Simulation summary

a-HfO2 slab with 6.7 surface OH per nm², reaction [C2H3O2]* + HfCpCl3 → Cl* + [C2H3O2]Hf(C5H5)Cl2* (HfCpCl3 = trichloro(cyclopentadienyl)hafnium) at a full inhibitor layer of acetic acid (bound by AcOH + OH* → C2H3O2* + H2O; 6.7 per nm²), less one molecule per cell,, surface cell area 1.19 nm² / r²SCAN+rVV10 (remark: not checked against measurements; one patch of a glass that a learned potential made; other bonds change too) / reaction energy (from the separated reactants to the adsorbed products) -0.29 eV
TiN(111) with a full monolayer of O at the next-layer N lattice sites and 1/3 ML H bonded to O, reaction O-H* + Zr(NMe2)4 → O-Zr(NMe2)3* + HNMe2 (with further changes of bonds; Zr(NMe2)4 = tetrakis(dimethylamido)zirconium), surface cell area 0.93 nm² / optB88-vdW//r²SCAN+rVV10 (remark: not checked against measurements; other bonds change too) / reaction energy (from the separated reactants to the separated products) -3.32 eV
bare (111) face of copper, reaction TiI4 → TiI3* + I*, surface cell area 0.88 nm² / r²SCAN+rVV10 (remark: not checked against measurements) / reaction energy (from the separated reactants to the adsorbed products) -3.08 eV
bare (110) face of tungsten, reaction Mo(cht)(CO)3 → Mo(cht)(CO)2* + CO* (Mo(cht)(CO)3 = tricarbonyl(cycloheptatriene)molybdenum) at a full inhibitor layer of butylphosphonic acid (bound by BuPO3H2 → PC4H10O3* + ½ H2; 5.4 per nm²), less one molecule per cell,, surface cell area 1.48 nm² / r²SCAN+rVV10 (remark: not checked against measurements; a spectator ligand has slipped on or left its metal; the reference layer relaxed to a lower form) / reaction energy (from the separated reactants to the adsorbed products) -0.33 eV
a-Si3N4 with 4.3 NH2/nm² and 4.3 NH/nm², reaction N-H* + MoCp2H2 → N-MoH(C5H5)2* + H2 (MoCp2H2 = bis(cyclopentadienyl)dihydridomolybdenum) at a full inhibitor layer of acetic acid (bound by AcOH + NH2* → C2H3O2* + NH3; 4.3 per nm²), surface cell area 1.16 nm² / HSE06-D3(BJ)//r²SCAN+rVV10 (remark: not checked against measurements; its edge-sharing tetrahedra may be unusually reactive; one patch of a glass that a learned potential made; the slab has a lower form) / reaction energy (from the separated reactants to the adsorbed products) 1.15 eV
dried non-crystalline SiO2 featuring exposed, strained Si sites and free OH groups at an areal density of 1.4 nm⁻², reaction O-H* + Hf(NMe2)4 → O-Hf(NMe2)3* + HNMe2 (Hf(NMe2)4 = tetrakis(dimethylamido)hafnium) at a full inhibitor layer of aniline (bound by aniline → C6H6N* + H*; 1.4 per nm²), surface cell area 1.45 nm² / rev-vdW-DF2//r²SCAN+rVV10 (remark: not checked against measurements; one patch of a glass that a learned potential made; the slab has a lower form) / reaction energy (from the separated reactants to the adsorbed products) -1.47 eV / reaction energy (from the separated reactants to the separated products) -1.33 eV
Ru(0001), with a quarter layer of O in hcp hollows (2×2), reaction HfCp(NMe2)3 → Hf(NMe2)3* + C5H5* (HfCp(NMe2)3 = (cyclopentadienyl)tris(dimethylamido)hafnium), 1.01 nm² cell / RPBE//r²SCAN+rVV10 (remark: not checked against measurements) / reaction energy (from the separated reactants to the adsorbed products, with the surface annealed) 0.33 eV
Si(100)-(2×1), with one NH2 and one H on each dimer, and every NH2 on the same side of the row, reaction Si-H* + Ru(tmm)(CO)3 → Si-Ru(CO)3(tmm·H)* (Ru(tmm)(CO)3 = tricarbonyl(trimethylenemethane)ruthenium) at a full inhibitor layer of butanethiol (bound by BuSH + NH2* → C4H9S* + NH3; 3.4 per nm²), 1.18 nm² cell / r²SCAN+rVV10 (remark: not checked against measurements) / reaction energy (from the separated reactants to the adsorbed products) 0.33 eV